crystal	space group	case	theory	remark	result
hexagonal TiWIr6	No. 187	-	OFR2	-	E_form -0.57 eV/atom
rhombohedral Zr5Al2B3	No. 166	-	PET-OMat-S (machine-learned potential)	-	V/N 17.9 Å^3/atom
rhombohedral YPd4Cu2Si	No. 166	(0001) biaxial strain, ε_∥ = +1.5%, ε_⊥ = 0	DFT-PBEsol	-	DOS near E_F (about ±0.2 eV) 0.478 states/eV per atom; strain energy per atom 7.214 meV per atom; average in-plane normal stress (+ tensile, − compressive) 4.984 GPa
monoclinic C4H9P7	No. 11	-	HSE06+D3(BJ)	-	calculated direct gap E_g,dir 2.244 eV
orthorhombic Mg3TaSe4	No. 65	-	r²SCAN-L	-	DOS near E_F (about ±0.2 eV) 0.490 states/eV per atom
rhombohedral GaAl3As4	No. 160	biaxial ε_∥ = -3%, (0001) plane	DFT-PBEsol	-	strain along the (0001) plane normal 1.646 %
Ta4MoIr3	I4/mmm	-	DFT-PBEsol	-	E_form -0.35 eV/atom
monoclinic Sn4GeSiC2	No. 6	at 8 GPa	SCAN	-	DOS near E_F (about ±0.2 eV) 0.212 states/eV per atom
trigonal RbLiGeF6	No. 149	biaxial ε_∥ = +1%, (11-20) plane	PBEsol+D3	-	calculated electronic band gap 5.89 eV
orthorhombic Al2STe2	No. 44	-	PET-OMAD-S (machine-learned potential)	-	G_Hill 17.80 GPa; polycrystalline Young's modulus (Hill) 43.10 GPa; isotropic Poisson ratio (VRH) 0.211; v_L (polycrystal) 3.474 km/s; v_t (polycrystal) 2.103 km/s; elastic Debye temperature θ_D 227.5 K
cubic NiFe	No. 221	-	DFT (LDA)	doubtful	mean Fermi velocity ⟨v_F⟩ 2.370 10⁵ m/s
trigonal GaScN2	No. 164	-	HSE06+D3	-	V/N 12.0 Å^3/atom
tetragonal TaPt2Ni	No. 139	-	MACE-MPA-0 (machine-learned potential)	without LO-TO splitting	highest-frequency Γ mode without LO–TO splitting 209 cm^-1
C22H12S4	P-1	at 1 GPa	r²SCAN+D3(BJ)	-	effective mass of electrons 3.00 mₑ
Na2CdZnF6	Fm-3m	-	optB88-vdW	-	isotropic Poisson ratio (VRH) 0.395; v_L (polycrystal) 4.964 km/s; v_t (polycrystal) 2.067 km/s; elastic Debye temperature θ_D 282.5 K
triclinic HfSnSe4	No. 2	P-1-type order, 50% pairs of dissimilar atoms	rVV10	-	ΔE relative to the C2/m configuration -9.629 meV per atom